First-principles data

* trigonal Ru2RhCo5 (space group P3m1, No. 156): PET-OMat-S (machine-learned potential) ΔHf 0.11 eV per atom
* IrNiSi4 (space group R-3m), Zn substituting for Si (4-fold site), 1 in 16: r2SCAN electronic DOS in a window of about ±0.4 eV centered on the Fermi energy 0.246 states/eV per atom
* orthorhombic TaIr5 (space group Cmmm, No. 65), (010) facet, 17.4 Å film: vdW-DF-cx electronic DOS in a window of about ±0.2 eV centered on the Fermi energy 0.823 states/eV per atom
* orthorhombic Mg2Cd4SeTe5 (space group Pmm2, No. 25), Cu_Mg (site 2 of 2), 1 in 4: TASK theoretical widest band gap in the vicinity of the Fermi level 2.031 eV, theoretical E_gap (HOMO-LUMO) 0.000 eV
* tetragonal LaTa2Fe3 (space group P4/mmm, No. 123), (110) facet, 10.7 Å film: r2SCAN electronic DOS in a window of about ±0.2 eV centered on the Fermi energy 0.962 states/eV per atom, spin polarization around the Fermi energy -13.45 %, largest local spin magnetic moment μ_spin 2.519 μ_B
* rhombohedral LiSnAs (space group R-3m, No. 166), (10-11) facet, 3.6 Å film: PBEsol E_vac − EF 3.83 eV
* rhombohedral PtAuBi2 (space group R-3m, No. 166): PET-OMAD-S (machine-learned potential) (remark: doubtful: it relaxed to a cell whose proportions differ from the given one's by over 8%) ΔHf -0.03 eV per atom
* monoclinic Ga5AlAs2Sb4 (space group Cm, No. 8): r2SCAN theoretical E_gap (HOMO-LUMO) 0.165 eV
* tetragonal CaTiIr2Ge (space group I-4m2, No. 119): optB88-vdW electronic DOS in a window of about ±0.4 eV centered on the Fermi energy 0.694 states/eV per atom
* orthorhombic ordered MoS0.5Se1.5 (space group Pmc2_1, No. 26), sheet, 1 layer: HSE06+D3 avg. NN distance rNN 2.445 Å, out-of-plane distance between the outermost atoms 3.358 Å, unit cell dimension a 3.233 Å, b lattice parameter 5.595 Å
* orthorhombic Fe5As (space group Cmmm, No. 65), (010) facet, 17.8 Å film: r2SCAN theoretical band-gap energy 0.00 eV
* monoclinic Pd8Ag5Au (space group C2/m, No. 12): EAM (force field) bulk modulus B0 159 GPa